According to a photovoltaic cell's simulation (drift-diffusion, with HSE06's gap and AMSET on r²SCAN's bands), ordered CdTe0.8S0.2 (R3m) has a cell efficiency under the laser at 450 nm of 15.6 %, a fill factor under the laser at 450 nm of 76 %, a short-circuit current per watt under the laser at 450 nm of 350 mA/W and an open-circuit voltage under the laser at 450 nm of 0.59 V.

At the a photovoltaic cell's simulation (drift-diffusion, with HSE06's gap and AMSET on r²SCAN's bands) level, erbium oxyselenide (Er2O2Se) (P-3m1) shows a cell efficiency under the laser at 450 nm of 0.00 %.